Calculated properties

crystal  space group  functional  formation enthalpy [eV/atom]  measured
TiNiAu  P4/nmm  vdW-DF-cx  -0.5  -
HfOS  P4/nmm  r²SCAN  -2.8  -
K3Cu3W2S7  P2_1  r²SCAN  -0.9  -
TaNb38O40  P1  r²SCAN  -2.2  -
CsLi4AlAs2S  Ibam  r2SCAN+rVV10  -1.0  -
Sr2MgCdSb2Te  R3m  r2SCAN+rVV10  -1.1  -
BiSb3Te6  R-3m  r2SCAN+rVV10  -0.2  -
U2ZrO4Cl8  P-1  r²SCAN  -2.4  -
KWO3  P6_3/mmc  r²SCAN  -2.2  -
SrGe2  P6_3mc  r2SCAN+rVV10  -0.6  -
Ni14CuZn5N4  P4/m  r²SCAN  -0.2  -
Li2Ca2SiTe  Pmc2_1  r²SCAN  -0.9  -
Ac4PoTe5  Pmc2_1  r2SCAN+rVV10  -1.9  -
BaNbReO7  P2_1  r²SCAN  -2.6  -
Nb3Bi  P4/nmm  r²SCAN  0.0  -
rocksalt HfC  Fm-3m  r2SCAN+rVV10  -1.1  formation enthalpy -218.8 kJ/mol